First-principles data

Task: estimate the r2SCAN meta-GGA result for Rh₂NaB₂ in P6₂22.
Answer: atomic volume 14 Å³/atom

Q: What does PBE+U give for Ni₃O₄ in Cmmm?
A: The theoretical density is 5.46 g/cm^3.

Task: estimate the r2SCAN meta-GGA result for cerium scandium borate (CeSc₃(BO₃)₄) in R32.
Answer: maximum on-site magnetic moment 0.96 Bohr magnetons, magnetic polarization J 0.05 T and FM stabilisation energy against the most favourable competing order 0.0 meV per magnetic atom

Task: estimate the r2SCAN meta-GGA result for Gd4Cd2As5 in P-3m1.
Answer: maximum on-site magnetic moment 7.05 Bohr magnetons, magnetic polarization J 0.00 T, abs(P(EF)) 0.0 % and FM stabilisation energy against the most favourable competing order -7 meV per magnetic atom

Task: estimate the r2SCAN meta-GGA result for Fe₂USiC in Cmcm.
Answer: E_form -0.3 eV atom⁻¹

Q: What does r2SCAN meta-GGA give for AgPdCsAs₂ in P2₁/m?
A: The E_form is -0.3 eV atom⁻¹.

Task: estimate the r2SCAN+rVV10 result for Sn₆FeZnO₈ in F-43m.
Answer: theoretical density 6.64 g/cm^3 and atomization energy per atom 4.62 eV atom⁻¹

Q: What does DFT (PBEsol) give for AuBaO₂Br in Ama2 (compare: mixture)?
A: The PBEsol equilibrium volume is 21.55 Å³/atom and the PBEsol formation enthalpy ΔHf at 0 K is -1.248 eV atom⁻¹.

Q: What does r2SCAN meta-GGA give for GdPdZn in P-62m?
A: The B0 is 93 GPa.

Q: What does DFT (PBE) give for manganese hexafluorotitanate (MnTiF₆) in R-3?
A: The theoretical density is 2.87 g/cm^3, the energy above the lowest-energy combination of other phases is -67 meV/atom and the atomization energy per atom is 5.06 eV atom⁻¹.
When MnTiF6 (VF3 type, R-3c) is measured, the density is 3.09 g/cm³ (powder, X-ray density).

Q: What does r2SCAN meta-GGA give for GdC₃ in Immm?
A: The theoretical density is 6.71 g/cm^3, the atomization energy per atom is 6.82 eV atom⁻¹ and the density of states at the Fermi level is 0.26 per eV per atom.

Task: estimate the HSE06 hybrid DFT result for platinum(II) bromide (PtBr₂) in Pnnm.
Answer: calculated band gap 2.0 eV

Q: What does HSE06 hybrid DFT give for pyrochlore yttrium ruthenate?
A: The calculated minimum direct band gap is 1.79 eV.

Q: What does r2SCAN+U give for NaVS₂O₈ in C2/m?
A: The E_form is -1.9 eV atom⁻¹.

Q: What does r2SCAN meta-GGA give for MnFe2Ir4 in I4/mmm?
A: The E_form is -0.2 eV atom⁻¹.

Task: estimate the HSE06 with spin-orbit coupling result for HgP₂ in Pna2₁.
Answer: Eg,dir − Eg (HSE06+SOC) 0.16 eV and HSE06 energy gap without minus with spin-orbit interaction 0.05 eV

Task: estimate the r2SCAN+rVV10 result for Cs3La2Bi3 in Pmmn.
Answer: theoretical density 5.51 g/cm^3, energy above the lowest-energy combination of other phases 164 meV/atom and atomization energy per atom 3.06 eV atom⁻¹

Task: estimate the DFT (PBE) result for TaCu₂RbTe₄ in Ama2.
Answer: atomic volume 33 Å³/atom

Task: estimate the r2SCAN meta-GGA result for A15 Ta3Si in Pm-3n.
Answer: shear elastic modulus 84 GPa and Young's modulus (Y) 223 GPa

Task: estimate the r2SCAN meta-GGA result for PdKH₂ in P4/mmm.
Answer: atomic volume 14 Å³/atom

Q: What does r2SCAN+rVV10 give for Mn₃SbO₆ in P1?
A: The atomic volume is 11 Å³/atom.

Task: estimate the DFT (PBE) result for Os₃YB₂ in P6/mmm.
Answer: atomic volume 13 Å³/atom

Q: What does r2SCAN meta-GGA give for RhLuGd₂S₆ in P2₁/c?
A: The calculated band gap is 1.1 eV.

Q: What does r2SCANh give for BiBaCsO₄ in I4mm?
A: The magnetic moment per atom is 0.0 Bohr magnetons per atom.